Relaxed structures from a DFT study of a neutral As atom on Si's site in clean Si(001)-2×1, strained by +1.5% in its plane

They can include metastable forms, forms that only their symmetry keeps from distorting, and reference structures, such as a clean host or a free molecule. Many lattices were held, and may come from another functional. Learned potentials proposed many of the starting structures, and made any amorphous part.

A slab (1 As, 32 H and 223 Si atoms, net moment 1 μB), relaxed in r2SCAN+rVV10 with the first 64 atoms held:
256
Lattice="15.6054 0 0 0 15.6054 0 0 0 30" pbc="T T F"
H 1.144 1.951 6
H 2.758 1.951 6
H 5.045 1.951 6
H 6.659 1.951 6
H 8.946 1.951 6
H 10.56 1.951 6
H 12.848 1.951 6
H 14.462 1.951 6
H 1.144 5.852 6
H 2.758 5.852 6
H 5.045 5.852 6
H 6.659 5.852 6
H 8.946 5.852 6
H 10.56 5.852 6
H 12.848 5.852 6
H 14.462 5.852 6
H 1.144 9.753 6
H 2.758 9.753 6
H 5.045 9.753 6
H 6.659 9.753 6
H 8.946 9.753 6
H 10.56 9.753 6
H 12.848 9.753 6
H 14.462 9.753 6
H 1.144 13.655 6
H 2.758 13.655 6
H 5.045 13.655 6
H 6.659 13.655 6
H 8.946 13.655 6
H 10.56 13.655 6
H 12.848 13.655 6
H 14.462 13.655 6
Si 0 1.951 6.955
Si 3.901 1.951 6.955
Si 7.803 1.951 6.955
Si 11.704 1.951 6.955
Si 0 5.852 6.955
Si 3.901 5.852 6.955
Si 7.803 5.852 6.955
Si 11.704 5.852 6.955
Si 0 9.753 6.955
Si 3.901 9.753 6.955
Si 7.803 9.753 6.955
Si 11.704 9.753 6.955
Si 0 13.655 6.955
Si 3.901 13.655 6.955
Si 7.803 13.655 6.955
Si 11.704 13.655 6.955
Si 0 0 8.3
Si 3.901 0 8.3
Si 7.803 0 8.3
Si 11.704 0 8.3
Si 0 3.901 8.3
Si 3.901 3.901 8.3
Si 7.803 3.901 8.3
Si 11.704 3.901 8.3
Si 0 7.803 8.3
Si 3.901 7.803 8.3
Si 7.803 7.803 8.3
Si 11.704 7.803 8.3
Si 0 11.704 8.3
Si 3.901 11.704 8.3
Si 7.803 11.704 8.3
Si 11.704 11.704 8.3
Si 1.95 0 9.639
Si 5.852 -0.001 9.647
Si 9.754 0 9.639
Si 13.655 -0.001 9.647
Si 1.95 3.901 9.639
Si 5.852 3.901 9.647
Si 9.753 3.901 9.639
Si 13.655 3.901 9.647
Si 1.951 7.802 9.639
Si 5.852 7.802 9.647
Si 9.754 7.802 9.639
Si 13.655 7.802 9.647
Si 1.95 11.704 9.639
Si 5.852 11.703 9.647
Si 9.753 11.703 9.639
Si 13.655 11.703 9.647
Si 1.95 1.95 10.98
Si 5.852 1.949 10.993
Si 9.754 1.95 10.979
Si 13.655 1.95 10.994
Si 1.95 5.851 10.979
Si 5.852 5.851 10.994
Si 9.754 5.851 10.979
Si 13.655 5.851 10.994
Si 1.949 9.752 10.979
Si 5.851 9.752 10.993
Si 9.753 9.752 10.979
Si 13.654 9.752 10.993
Si 1.949 13.655 10.979
Si 5.851 13.654 10.994
Si 9.753 13.654 10.978
Si 13.654 13.654 10.994
Si 0.008 1.948 12.332
Si 3.893 1.949 12.33
Si 7.812 1.948 12.329
Si 11.696 1.95 12.329
Si 3.893 5.85 12.33
Si 0.008 5.85 12.331
Si 7.812 5.85 12.329
Si 11.696 5.85 12.33
Si 0.007 9.752 12.331
Si 3.891 9.751 12.329
Si 7.811 9.751 12.329
Si 11.695 9.752 12.329
Si 0.007 13.653 12.331
Si 3.891 13.654 12.329
Si 7.811 13.654 12.329
Si 11.694 13.654 12.329
Si 3.884 -0.001 13.673
Si 11.688 -0.001 13.673
Si 0.016 3.899 13.675
Si 3.893 3.899 13.674
Si 7.821 3.899 13.672
Si 11.697 3.899 13.674
Si 0.009 7.801 13.675
Si 3.884 7.8 13.673
Si 7.812 7.8 13.673
Si 11.689 7.801 13.673
Si 0.011 11.702 13.674
Si 3.886 11.703 13.672
Si 7.817 11.702 13.671
Si 11.692 11.703 13.673
Si 0.008 15.603 13.677
Si 7.812 15.603 13.674
Si 1.956 3.898 15.046
Si 5.86 3.897 14.988
Si 9.759 3.897 15.044
Si 13.66 3.898 14.993
Si 1.947 7.801 15.045
Si 5.847 7.799 14.989
Si 9.751 7.801 15.043
Si 13.649 7.801 14.992
Si 1.949 11.703 15.044
Si 5.852 11.703 14.983
Si 9.755 11.703 15.042
Si 13.654 11.702 14.993
Si 1.947 15.602 15.046
Si 5.847 15.602 14.99
Si 9.751 15.602 15.044
Si 13.648 15.602 14.993
Si 5.854 1.948 16.323
Si 13.659 1.947 16.326
Si 5.854 5.847 16.32
Si 13.66 5.851 16.324
Si 5.844 9.754 16.315
Si 13.652 9.751 16.325
Si 5.844 13.649 16.319
Si 13.649 13.652 16.328
Si 1.951 1.947 16.4
Si 9.759 1.947 16.398
Si 9.76 5.849 16.396
Si 1.951 5.85 16.398
Si 1.945 9.753 16.397
Si 9.752 9.753 16.396
Si 1.944 13.652 16.399
Si 9.751 13.651 16.398
Si 3.944 1.944 17.703
Si 7.769 1.942 17.701
Si 11.748 1.945 17.706
Si 15.569 1.948 17.709
Si 3.944 5.851 17.701
Si 7.768 5.851 17.699
Si 11.748 5.85 17.705
Si 15.569 5.852 17.707
Si 3.937 9.76 17.699
Si 7.756 9.76 17.69
Si 11.74 9.754 17.705
Si 15.563 9.752 17.706
Si 3.935 13.647 17.7
Si 7.756 13.65 17.695
Si 11.736 13.652 17.71
Si 15.56 13.655 17.707
Si 3.927 3.899 19.041
Si 7.745 3.898 19.04
Si 11.761 3.899 19.046
Si 15.543 3.901 19.048
Si 3.959 7.807 19.034
Si 7.761 7.81 19.029
Si 11.784 7.802 19.047
Si 15.572 7.802 19.049
Si 7.714 11.703 19.041
Si 15.532 11.704 19.046
Si 3.963 15.595 19.041
Si 7.759 15.594 19.042
Si 3.923 11.704 19.052
Si 11.734 11.7 19.058
Si 11.775 15.602 19.055
Si 15.568 15.603 19.053
Si 1.932 3.9 20.286
Si 9.748 3.879 20.271
Si 1.974 7.808 20.278
Si 9.767 7.832 20.258
Si 1.918 11.704 20.284
Si 9.708 11.704 20.268
Si 1.971 15.599 20.278
Si 9.765 15.579 20.272
Si 5.837 3.88 20.48
Si 13.648 3.897 20.509
Si 5.871 7.833 20.477
Si 13.683 7.802 20.51
Si 5.818 11.709 20.504
Si 13.634 11.704 20.505
Si 5.867 15.581 20.491
Si 13.678 15.603 20.515
Si 9.861 5.859 21.517
Si 1.95 1.943 21.583
Si 9.798 1.926 21.584
Si 1.962 5.857 21.58
Si 1.949 9.753 21.588
Si 9.753 9.762 21.592
Si 9.746 13.638 21.595
Si 1.949 13.654 21.59
Si 5.76 5.86 21.806
Si 5.801 1.932 21.863
Si 13.665 1.949 21.902
Si 13.68 5.851 21.893
Si 5.822 9.761 21.895
Si 13.678 9.755 21.89
Si 5.837 13.648 21.907
Si 13.674 13.648 21.896
As 7.935 5.88 23.025
Si 3.766 1.835 23.118
Si 7.871 1.886 23.053
Si 11.593 1.927 23.118
Si 0.128 2.039 23.113
Si 0.139 5.761 23.112
Si 11.606 5.882 23.101
Si 3.773 5.962 23.135
Si 3.767 9.655 23.122
Si 11.607 9.674 23.097
Si 0.128 9.85 23.124
Si 7.888 9.914 23.11
Si 7.908 13.522 23.124
Si 0.126 13.552 23.123
Si 11.603 13.735 23.102
Si 3.772 13.75 23.119
Si 8.98 3.809 23.736
Si 2.923 3.894 23.813
Si 1.003 7.806 23.832
Si 8.939 7.958 23.769
Si 2.905 11.704 23.83
Si 10.713 11.704 23.841
Si 8.863 15.525 23.827
Si 0.996 15.598 23.829
Si 11.15 3.916 24.362
Si 11.071 0.011 24.452
Si 0.704 3.899 24.501
Si 11.118 7.786 24.474
Si 0.683 11.702 24.532
Si 8.485 11.706 24.55
Si 3.221 15.596 24.538
Si 3.23 7.813 24.551

A slab (1 As, 32 H and 223 Si atoms, net moment 1 μB), relaxed in r2SCAN+rVV10 with the first 64 atoms held:
256
Lattice="15.6054 0 0 0 15.6054 0 0 0 30" pbc="T T F"
H 1.144 1.951 6
H 2.758 1.951 6
H 5.045 1.951 6
H 6.659 1.951 6
H 8.946 1.951 6
H 10.56 1.951 6
H 12.848 1.951 6
H 14.462 1.951 6
H 1.144 5.852 6
H 2.758 5.852 6
H 5.045 5.852 6
H 6.659 5.852 6
H 8.946 5.852 6
H 10.56 5.852 6
H 12.848 5.852 6
H 14.462 5.852 6
H 1.144 9.753 6
H 2.758 9.753 6
H 5.045 9.753 6
H 6.659 9.753 6
H 8.946 9.753 6
H 10.56 9.753 6
H 12.848 9.753 6
H 14.462 9.753 6
H 1.144 13.655 6
H 2.758 13.655 6
H 5.045 13.655 6
H 6.659 13.655 6
H 8.946 13.655 6
H 10.56 13.655 6
H 12.848 13.655 6
H 14.462 13.655 6
Si 0 1.951 6.955
Si 3.901 1.951 6.955
Si 7.803 1.951 6.955
Si 11.704 1.951 6.955
Si 0 5.852 6.955
Si 3.901 5.852 6.955
Si 7.803 5.852 6.955
Si 11.704 5.852 6.955
Si 0 9.753 6.955
Si 3.901 9.753 6.955
Si 7.803 9.753 6.955
Si 11.704 9.753 6.955
Si 0 13.655 6.955
Si 3.901 13.655 6.955
Si 7.803 13.655 6.955
Si 11.704 13.655 6.955
Si 0 0 8.3
Si 3.901 0 8.3
Si 7.803 0 8.3
Si 11.704 0 8.3
Si 0 3.901 8.3
Si 3.901 3.901 8.3
Si 7.803 3.901 8.3
Si 11.704 3.901 8.3
Si 0 7.803 8.3
Si 3.901 7.803 8.3
Si 7.803 7.803 8.3
Si 11.704 7.803 8.3
Si 0 11.704 8.3
Si 3.901 11.704 8.3
Si 7.803 11.704 8.3
Si 11.704 11.704 8.3
Si 1.951 0 9.639
Si 5.852 -0.001 9.647
Si 9.754 0 9.638
Si 13.655 -0.001 9.648
Si 1.95 3.901 9.639
Si 5.852 3.901 9.647
Si 9.753 3.901 9.639
Si 13.655 3.901 9.647
Si 1.951 7.803 9.638
Si 5.852 7.803 9.647
Si 9.754 7.803 9.639
Si 13.655 7.803 9.647
Si 1.95 11.704 9.638
Si 5.852 11.704 9.647
Si 9.753 11.704 9.639
Si 13.655 11.705 9.648
Si 1.951 1.95 10.978
Si 5.853 1.95 10.994
Si 9.754 1.95 10.978
Si 13.656 1.95 10.994
Si 1.95 5.852 10.978
Si 5.852 5.852 10.994
Si 9.754 5.852 10.978
Si 13.655 5.852 10.994
Si 1.95 9.754 10.978
Si 5.852 9.754 10.994
Si 9.753 9.753 10.978
Si 13.654 9.754 10.994
Si 1.951 13.654 10.978
Si 5.852 13.654 10.995
Si 9.754 13.655 10.978
Si 13.655 13.655 10.996
Si 0.01 1.95 12.33
Si 7.813 1.949 12.329
Si 3.892 1.95 12.329
Si 11.696 1.95 12.329
Si 0.009 5.852 12.329
Si 3.891 5.852 12.329
Si 7.813 5.852 12.329
Si 11.694 5.852 12.33
Si 0.009 9.753 12.329
Si 3.891 9.755 12.329
Si 7.812 9.753 12.329
Si 11.694 9.754 12.33
Si 0.011 13.654 12.33
Si 3.892 13.654 12.33
Si 7.813 13.655 12.33
Si 11.694 13.654 12.33
Si 0.011 0 13.675
Si 3.884 0 13.673
Si 7.813 -0.001 13.675
Si 11.687 0 13.673
Si 0.017 3.901 13.672
Si 3.891 3.901 13.673
Si 7.822 3.9 13.671
Si 11.696 3.901 13.673
Si 0.008 7.803 13.673
Si 3.882 7.803 13.671
Si 7.813 7.802 13.673
Si 11.687 7.803 13.672
Si 0.017 11.703 13.674
Si 3.891 11.704 13.675
Si 7.821 11.703 13.673
Si 11.694 11.704 13.675
Si 1.948 0 15.047
Si 9.75 -0.001 15.047
Si 1.955 3.901 15.045
Si 5.859 3.899 14.985
Si 9.759 3.899 15.045
Si 13.661 3.9 14.988
Si 1.946 7.804 15.044
Si 5.846 7.804 14.985
Si 9.75 7.803 15.045
Si 13.649 7.803 14.988
Si 1.955 11.705 15.047
Si 5.858 11.705 14.988
Si 9.757 11.704 15.047
Si 13.66 11.705 14.988
Si 5.846 15.603 14.988
Si 13.65 15.603 14.988
Si 5.853 1.95 16.318
Si 13.657 1.948 16.319
Si 5.852 5.851 16.313
Si 13.655 5.851 16.318
Si 5.852 9.753 16.318
Si 13.653 9.754 16.319
Si 5.852 13.654 16.322
Si 13.655 13.654 16.322
Si 1.949 1.952 16.401
Si 9.757 1.951 16.401
Si 1.946 5.852 16.398
Si 9.759 5.851 16.397
Si 1.947 9.752 16.401
Si 9.755 9.751 16.401
Si 1.948 13.655 16.403
Si 9.756 13.654 16.403
Si 3.946 1.947 17.702
Si 7.76 1.942 17.701
Si 11.751 1.947 17.702
Si 15.563 1.947 17.705
Si 3.943 5.851 17.694
Si 7.761 5.853 17.694
Si 11.748 5.851 17.704
Si 15.561 5.852 17.704
Si 3.944 9.761 17.701
Si 7.758 9.757 17.702
Si 11.747 9.756 17.705
Si 15.559 9.756 17.702
Si 3.942 13.653 17.703
Si 7.762 13.656 17.703
Si 11.748 13.653 17.707
Si 15.562 13.656 17.707
Si 11.787 -0.001 19.047
Si 3.919 3.906 19.041
Si 7.743 3.904 19.033
Si 11.75 3.898 19.042
Si 15.523 3.899 19.043
Si 3.962 7.8 19.033
Si 7.785 7.798 19.041
Si 11.786 7.803 19.043
Si 15.559 7.805 19.042
Si 7.725 11.705 19.045
Si 15.523 11.704 19.047
Si 3.98 15.604 19.045
Si 15.57 0 19.054
Si 3.93 11.706 19.052
Si 11.739 11.703 19.053
Si 7.775 15.603 19.052
Si 1.915 3.891 20.271
Si 9.738 3.887 20.258
Si 1.966 7.815 20.257
Si 9.79 7.811 20.272
Si 1.915 11.707 20.272
Si 9.722 11.706 20.269
Si 1.982 15.603 20.269
Si 9.79 15.601 20.272
Si 13.682 0 20.516
Si 5.828 3.845 20.47
Si 13.631 3.899 20.513
Si 13.678 7.802 20.514
Si 5.876 7.858 20.47
Si 5.824 11.708 20.503
Si 13.628 11.702 20.516
Si 5.881 15.6 20.503
Si 9.771 5.843 21.545
Si 1.934 5.859 21.545
Si 1.955 1.944 21.584
Si 9.759 1.947 21.577
Si 1.945 9.755 21.576
Si 9.751 9.759 21.584
Si 1.951 13.656 21.585
Si 9.753 13.653 21.584
Si 5.859 1.935 21.915
Si 13.657 1.952 21.907
As 5.852 5.851 21.897
Si 13.654 5.85 21.9
Si 13.653 9.75 21.906
Si 5.846 9.768 21.915
Si 5.852 13.654 21.904
Si 13.655 13.653 21.904
Si 3.785 1.831 23.113
Si 11.581 1.852 23.117
Si 0.127 2.044 23.115
Si 7.935 2.046 23.106
Si 8.002 5.738 23.123
Si 0.129 5.763 23.106
Si 11.575 5.938 23.107
Si 3.702 5.964 23.123
Si 3.769 9.657 23.104
Si 11.578 9.658 23.115
Si 0.123 9.85 23.115
Si 7.92 9.872 23.112
Si 0.12 13.557 23.114
Si 7.923 13.555 23.112
Si 11.584 13.75 23.114
Si 3.782 13.753 23.112
Si 2.919 3.875 23.834
Si 10.691 3.896 23.834
Si 1.012 7.805 23.833
Si 8.786 7.828 23.831
Si 2.905 11.708 23.831
Si 10.703 11.707 23.837
Si 1.001 15.601 23.837
Si 8.8 15.6 23.832
Si 0.695 3.907 24.505
Si 11.009 7.796 24.506
Si 0.682 11.703 24.516
Si 8.476 11.712 24.531
Si 3.228 15.596 24.531
Si 11.023 15.603 24.516
Si 8.454 3.88 24.554
Si 3.249 7.823 24.553

A slab (1 As, 32 H and 223 Si atoms, net moment 1 μB), relaxed in r2SCAN+rVV10 with the first 64 atoms held:
256
Lattice="15.6054 0 0 0 15.6054 0 0 0 30" pbc="T T F"
H 1.144 1.951 6
H 2.758 1.951 6
H 5.045 1.951 6
H 6.659 1.951 6
H 8.946 1.951 6
H 10.56 1.951 6
H 12.848 1.951 6
H 14.462 1.951 6
H 1.144 5.852 6
H 2.758 5.852 6
H 5.045 5.852 6
H 6.659 5.852 6
H 8.946 5.852 6
H 10.56 5.852 6
H 12.848 5.852 6
H 14.462 5.852 6
H 1.144 9.753 6
H 2.758 9.753 6
H 5.045 9.753 6
H 6.659 9.753 6
H 8.946 9.753 6
H 10.56 9.753 6
H 12.848 9.753 6
H 14.462 9.753 6
H 1.144 13.655 6
H 2.758 13.655 6
H 5.045 13.655 6
H 6.659 13.655 6
H 8.946 13.655 6
H 10.56 13.655 6
H 12.848 13.655 6
H 14.462 13.655 6
Si 0 1.951 6.955
Si 3.901 1.951 6.955
Si 7.803 1.951 6.955
Si 11.704 1.951 6.955
Si 0 5.852 6.955
Si 3.901 5.852 6.955
Si 7.803 5.852 6.955
Si 11.704 5.852 6.955
Si 0 9.753 6.955
Si 3.901 9.753 6.955
Si 7.803 9.753 6.955
Si 11.704 9.753 6.955
Si 0 13.655 6.955
Si 3.901 13.655 6.955
Si 7.803 13.655 6.955
Si 11.704 13.655 6.955
Si 0 0 8.3
Si 3.901 0 8.3
Si 7.803 0 8.3
Si 11.704 0 8.3
Si 0 3.901 8.3
Si 3.901 3.901 8.3
Si 7.803 3.901 8.3
Si 11.704 3.901 8.3
Si 0 7.803 8.3
Si 3.901 7.803 8.3
Si 7.803 7.803 8.3
Si 11.704 7.803 8.3
Si 0 11.704 8.3
Si 3.901 11.704 8.3
Si 7.803 11.704 8.3
Si 11.704 11.704 8.3
Si 1.951 0 9.639
Si 5.852 0 9.647
Si 9.754 0 9.638
Si 13.655 0 9.647
Si 1.95 3.901 9.639
Si 5.852 3.902 9.648
Si 9.753 3.901 9.639
Si 13.654 3.901 9.648
Si 1.951 7.803 9.639
Si 5.852 7.803 9.648
Si 9.754 7.803 9.639
Si 13.655 7.803 9.648
Si 1.951 11.704 9.639
Si 5.852 11.704 9.647
Si 9.753 11.704 9.638
Si 13.654 11.704 9.647
Si 1.951 1.95 10.979
Si 5.852 1.951 10.995
Si 9.753 1.95 10.978
Si 13.655 1.95 10.995
Si 1.95 5.852 10.979
Si 5.852 5.852 10.995
Si 9.753 5.852 10.978
Si 13.654 5.852 10.994
Si 1.951 9.754 10.98
Si 5.852 9.754 10.995
Si 9.753 9.753 10.978
Si 13.654 9.753 10.995
Si 1.951 13.655 10.979
Si 5.852 13.655 10.994
Si 9.754 13.655 10.978
Si 13.655 13.655 10.994
Si 0.009 1.949 12.331
Si 7.813 1.949 12.33
Si 11.694 1.95 12.33
Si 3.893 1.951 12.33
Si 0.009 5.851 12.33
Si 3.892 5.852 12.33
Si 7.812 5.852 12.33
Si 11.694 5.852 12.33
Si 0.009 9.753 12.331
Si 3.893 9.755 12.331
Si 7.812 9.754 12.33
Si 11.694 9.755 12.33
Si 0.01 13.654 12.33
Si 3.893 13.655 12.33
Si 7.813 13.655 12.329
Si 11.695 13.654 12.329
Si 3.886 0 13.674
Si 7.813 -0.001 13.675
Si 11.686 -0.001 13.673
Si 0.017 3.9 13.673
Si 3.892 3.902 13.674
Si 7.821 3.9 13.672
Si 11.695 3.901 13.674
Si 0.009 7.802 13.674
Si 3.884 7.803 13.673
Si 7.811 7.803 13.674
Si 11.686 7.803 13.672
Si 0.016 11.704 13.674
Si 3.892 11.706 13.675
Si 7.82 11.705 13.673
Si 11.694 11.705 13.675
Si 0.01 15.603 13.675
Si 1.948 -0.001 15.045
Si 5.848 -0.001 14.991
Si 1.955 3.901 15.046
Si 5.859 3.901 14.988
Si 9.758 3.899 15.045
Si 13.66 3.899 14.989
Si 1.946 7.803 15.046
Si 5.847 7.804 14.989
Si 9.748 7.805 15.045
Si 13.648 7.803 14.987
Si 1.954 11.705 15.046
Si 5.859 11.708 14.989
Si 9.757 11.707 15.047
Si 13.658 11.705 14.991
Si 9.749 15.603 15.046
Si 13.648 15.601 14.988
Si 13.657 1.946 16.319
Si 5.853 1.952 16.322
Si 5.85 5.851 16.319
Si 13.656 5.853 16.319
Si 5.849 9.757 16.319
Si 13.653 9.752 16.322
Si 5.855 13.656 16.325
Si 13.651 13.654 16.325
Si 1.952 1.95 16.399
Si 9.755 1.948 16.399
Si 1.95 5.852 16.399
Si 9.753 5.852 16.396
Si 1.949 9.754 16.399
Si 9.752 9.756 16.399
Si 1.951 13.655 16.4
Si 9.753 13.655 16.406
Si 7.764 1.944 17.705
Si 11.748 1.94 17.701
Si 15.565 1.946 17.702
Si 3.944 1.95 17.703
Si 3.943 5.851 17.703
Si 7.761 5.851 17.699
Si 11.744 5.852 17.699
Si 15.563 5.853 17.703
Si 3.941 9.757 17.703
Si 7.759 9.764 17.701
Si 11.742 9.76 17.704
Si 15.562 9.753 17.703
Si 3.943 13.652 17.703
Si 7.763 13.657 17.711
Si 11.743 13.652 17.711
Si 15.563 13.657 17.703
Si 3.938 3.901 19.048
Si 7.716 3.901 19.042
Si 11.76 3.897 19.034
Si 15.527 3.899 19.038
Si 3.979 7.805 19.039
Si 7.746 7.806 19.035
Si 11.79 7.803 19.041
Si 15.569 7.802 19.047
Si 15.521 11.705 19.041
Si 3.985 15.604 19.042
Si 7.774 0.001 19.059
Si 15.571 -0.001 19.052
Si 3.936 11.705 19.052
Si 7.725 11.707 19.055
Si 11.733 11.703 19.059
Si 11.781 15.603 19.056
Si 9.739 3.832 20.228
Si 9.768 7.872 20.228
Si 1.919 3.9 20.262
Si 1.982 7.803 20.262
Si 1.915 11.705 20.26
Si 9.721 11.706 20.285
Si 1.986 15.603 20.262
Si 9.785 15.604 20.286
Si 5.824 3.894 20.514
Si 13.635 3.893 20.508
Si 5.871 7.81 20.509
Si 13.682 7.81 20.512
Si 5.824 11.707 20.515
Si 13.629 11.706 20.508
Si 5.878 15.602 20.509
Si 13.683 15.602 20.515
As 9.753 5.852 21.512
Si 1.952 1.949 21.573
Si 9.759 1.938 21.618
Si 1.95 5.851 21.572
Si 1.948 9.754 21.573
Si 9.747 9.767 21.617
Si 1.95 13.654 21.576
Si 9.753 13.654 21.597
Si 5.85 1.942 21.901
Si 13.656 1.949 21.905
Si 13.652 5.848 21.884
Si 5.854 5.855 21.886
Si 5.85 9.755 21.905
Si 13.657 9.761 21.9
Si 5.855 13.658 21.905
Si 13.652 13.651 21.904
Si 3.779 1.847 23.112
Si 11.598 1.843 23.137
Si 0.125 2.049 23.11
Si 7.912 2.036 23.117
Si 0.117 5.749 23.112
Si 7.926 5.774 23.121
Si 11.581 5.93 23.12
Si 3.783 5.953 23.112
Si 3.775 9.655 23.11
Si 11.594 9.669 23.116
Si 0.122 9.857 23.112
Si 7.909 9.862 23.136
Si 0.12 13.551 23.112
Si 7.922 13.563 23.117
Si 11.586 13.746 23.117
Si 3.78 13.757 23.112
Si 2.905 3.9 23.839
Si 10.701 3.871 23.837
Si 0.994 7.803 23.839
Si 8.806 7.834 23.835
Si 2.9 11.707 23.842
Si 10.712 11.707 23.831
Si 0.999 15.601 23.84
Si 8.795 15.602 23.831
Si 3.224 -0.001 24.524
Si 0.679 3.899 24.52
Si 8.474 3.908 24.497
Si 3.22 7.804 24.518
Si 11.034 7.796 24.494
Si 0.675 11.704 24.527
Si 8.486 11.716 24.524
Si 11.021 15.594 24.523
